DFT results

## clean tungsten (110) surface, reaction [C6H5N]H* + Mo(NMe2)4 → [C6H5N]Mo(NMe2)3* + HNMe2 (Mo(NMe2)4 = tetrakis(dimethylamido)molybdenum) at a full inhibitor layer of aniline (bound by aniline → C6H6N* + ½ H2; 2.0 per nm²), 1.48 nm² cell, gas at 10 Pa
transition-state theory on r2SCAN+rVV10 results
remark: not checked against measurements; with estimated vibrations
log10 of the first-order pre-exponential factor for reaction of the adsorbed species in s⁻¹ at 250 °C: 8.6
base-10 logarithm of the unimolecular rate constant from the adsorbed state in s⁻¹ at 250 °C: 0.4

## clean ruthenium (0001) surface, reaction [C6H15O3Si]* + Ru(EtCp)2 → EtCp* + [C6H15O3Si]Ru(EtCp)* (Ru(EtCp)2 = bis(ethylcyclopentadienyl)ruthenium) at a full inhibitor layer of trimethoxy(propyl)silane (bound by Si(nPr)(OMe)3 → SiC6H15O3* + ½ H2; 1.9 per nm²), 1.57 nm² cell, gas at 10 Pa
transition-state theory on r2SCAN+rVV10 results
remark: not checked against measurements; a higher saddle may lie on the way; with estimated vibrations
log10 of the first-order pre-exponential factor for reaction of the adsorbed species in s⁻¹ at 250 °C: 12.8
base-10 logarithm of the unimolecular rate constant from the adsorbed state in s⁻¹ at 250 °C: -21.7

## non-crystalline SiO$_2$ with 4.1 surface OH groups per square nanometer, reaction [C2H3O2]* + AlMe2(OiPr) → Me* + [C2H3O2]AlMe(OiPr) (AlMe2(OiPr) = isopropoxodimethylaluminium) at a full inhibitor layer of acetic acid (bound by AcOH + OH* → C2H3O2* + H2O; 3.4 per nm²), less one molecule per cell,, 1.45 nm² cell, gas at 10 Pa
transition-state theory on r2SCAN+rVV10 results
remark: not checked against measurements; a higher saddle may lie on the way; an unconfirmed saddle; one patch of a glass that a learned potential made; the slab has a lower form; with estimated vibrations
log10 of the first-order pre-exponential factor for reaction of the adsorbed species in s⁻¹ at 250 °C: 13.1
base-10 logarithm of the unimolecular rate constant from the adsorbed state in s⁻¹ at 250 °C: -1.7